- Pt2Nb3Ta3 in R32, #155, 1/1 superlattice: HSE (remark: doubtful: it includes the strain energy of another functional's geometry) formation energy -0.5 eV/atom